nitrogen substituting for oxygen in amorphous indium gallium zinc oxide (In:Ga:Zn = 2:1:3), at an O site originally bonded to Zn at 1.89 Å, In at 2.05 Å, In at 2.12 Å, Fermi level at the conduction band minimum, against ½N2 and ½O2 by DD-PBE0 (remark: a learned potential made the glass; not checked against measurements, and a related check on crystals missed; a single hole may be bound too weakly; one site in one model) → formation energy of the defect in the 0 charge state 4.63 eV
hafnium nitride (HfN) (space group Fm-3m), Ru diffusion by exchange with a vacancy, on Hf's site, paired with a vacancy of Hf by optB86b-vdW on r²SCAN geometries (remark: the same calculation in r2SCAN missed its lab check; a lower path may be missing) → activation energy of diffusion at a fixed vacancy concentration 2.72 eV
elementary step SiH4(ads) + F(ads) → SiH3(ads) + HF(ads) on the Si-terminated (10-12) surface of NbSi2 by RPBE//rev-vdW-DF2 → energy barrier measured from the isolated adsorbed reactants 1.48 eV
gaseous MnI(CO)4⁺, sextet, cation of: tetracarbonyliodomanganese by B2GP-PLYP-D3(BJ)//ωB97X-D3(BJ) (remark: a ground state's spin is unsure) → electronic energy gap (quartet minus sextet) 0.46 eV
aqueous equilibrium [VF6]⁻ + F⁻ ⇌ [VF7]²⁻ by DLPNO-CCSD(T)/CBS//B3LYP-D4 plus ωB97M-V/SMD solvation with no outer waters (remark: the same calculation in ωB97M-V/SMD missed its lab check; the method's mean absolute error on like measurements is 9.5 log units) → lg K for complex formation at 25 °C -6.8
amorphous TiO2 surface bearing 4.1 OH groups per nm², reaction Ru(PhEt)(Et-chd) → Ru(PhEt)* + Et-chd (Ru(PhEt)(Et-chd) = (1-ethyl-1,4-cyclohexadiene)(ethylbenzene)ruthenium), 1.46 nm² cell by r²SCAN+rVV10 (remark: not checked against measurements; its electronic state is in doubt; may be too low, as electrons probably enter the slab's coarsely sampled conduction band; one patch of a glass that a learned potential made) → reaction energy from the separated reactants to the separated products 0.55 eV
amorphous Al2O3 surface bearing 7.2 OH groups per nm², reaction O-H* + PH2(tBu) → O-PH2* + isobutane (PH2(tBu) = (tert-butyl)phosphine), 1.11 nm² cell, gas at 10 Pa by transition-state theory on r²SCAN+rVV10 (remark: this method missed its lab check on sticking probabilities; one patch of a glass that a learned potential made; other bonds change too; the slab has a lower form; with estimated vibrations) → log10 of the net rate per site in s⁻¹ at 150 °C, ignoring competing reactions -24.1, log10 of the net rate per site in s⁻¹ at 250 °C, ignoring competing reactions -19.5, log10 of the net rate per site in s⁻¹ at 350 °C, ignoring competing reactions -16.3, log10 of the net rate per site in s⁻¹ at 450 °C, ignoring competing reactions -14.0
monoclinic gallium oxide, gallium–oxygen divacancy (v_Ga–v_O), charge 0, spin 1/2, on the Ga site with 4 O at a mean 1.84 Å and the O site with 3 Ga at a mean 1.91 Å, about Cs symmetry, nucleus: O with 4 Ga at 1.89 to 2.14 Å, 2.71 Å from the atom with the most spin, mean of 2 alike by r²SCAN on HSE06 geometries (remark: in a test radical the isotropic part was over 25% off the all-electron value) → isotropic hyperfine parameter a for ¹⁷O -6.03 MHz, ¹⁷O anisotropic HFCC A_aniso (A∥ = A_iso + 2A_aniso) -5.10 MHz